Computed values

compound  space group  case  theory  remark  result  observed
orthorhombic Zr$_{3}$C$_{2}$N  Immm, no. 71  -  r2SCAN meta-GGA  -  volume 12.8 Å³ per atom  -
AlSiO3  P-31m  -  HSE06 hybrid DFT  doubtful  mean electron mass 1.09 electron masses  -
TaMoSi2C4  P3m1  at 6 GPa  HSE06 hybrid DFT  -  density of states within about 0.2 eV of the Fermi level 0.277 states/eV per atom  -
tetragonal Hf$_{2}$ZrTiO$_{8}$  P$\bar{4}$2m, no. 111  -0.5% (001) biaxial strain  MACE-MPA-0 (machine-learned potential)  -  volume 11.0 Å³ per atom  -
AlIn2N2P  Imm2  -  GGA-PBEsol  -  elastic Debye temperature 408.9 K  -
triclinic C$_{10}$H$_{4}$N$_{2}$S$_{2}$  P$\bar{1}$, no. 2  -0.5% (010) biaxial strain  HSE06+D3  -  theoretical band gap 2.65 eV  -
tetragonal MnWB  P4/mbm, no. 127  -  HISS  doubtful  net moment 1.31 μB per atom  -
triclinic C$_{6}$H$_{8}$Tl$_{2}$O$_{4}$  P$\bar{1}$, no. 2  -  HSE06+D3(BJ)  -  theoretical smallest direct gap 4.559 eV; hole mass (harmonic mean over directions) 1.868 m_e  -
Cu2ZnSi2  C2/m  -1% biaxial strain in the (001) plane  r2SCAN meta-GGA  -  longest distance from Cu to its first shell of neighbours 2.633 Å; strain normal to the (001) plane 1.136 %  -
NiAl  P213  -  r2SCAN meta-GGA  -  density 5.941 g/cm³; mean distance to the nearest neighbour 2.389 Å; lattice constant a 4.575 Å; shortest distance from Ni to another atom 2.389 Å  NiAl (Pm-3m): density 5.86 g/cm³
Pd2Si3  P-4c2  -  r2SCAN meta-GGA  -  volume 15.4 Å³ per atom  -
tetragonal Ir$_{8}$Fe  I4/mmm, no. 139  -  r2SCAN meta-GGA  -  net moment 0.22 μB per atom  -